{"formula": "Cs2TlInCl4", "sg": "P2/m", "xc": "MS2", "calculated minimum direct energy gap [eV]": 3.288}
{"formula": "CaO2", "sg": "Cmcm", "case": "+3% biaxial strain in the (001) plane, other dimensions held", "xc": "HSEsol", "calculated minimum direct energy gap [eV]": 4.779}
{"formula": "tetragonal ZnRb₂GeS₄", "sg": "No. 121", "case": "using the Rb₂ZnGeSe₄ cell parameters", "xc": "rSCAN", "calculated minimum direct energy gap [eV]": 2.927}
{"formula": "cubic CoVSi", "sg": "No. 216", "case": "ε_biax = +2.4% in the (001) plane", "xc": "HSE06 hybrid DFT", "calculated minimum direct energy gap [eV]": 1.626}